Calculated properties

Q: What does r²SCAN+rVV10 give for KRuP (P4/nmm, No. 129)?
A: The ΔE_f is -0.64 eV per atom.